DFT results

Ti3Se4 (P63/m, #176) was studied in r²SCAN, where its formation energy equals -1.37 eV/atom. Within r2SCAN+rVV10, MnRhBi2Sb (Cmmm, #65) is found to have a formation energy of -0.19 eV/atom. Within HSE06, Zn2SnGeSb4 (I-4) is found to have a formation energy of -0.09 eV/atom. Within r²SCAN, Ca3Ni2Ge7 (Cmmm) is found to have a formation energy of -0.45 eV/atom.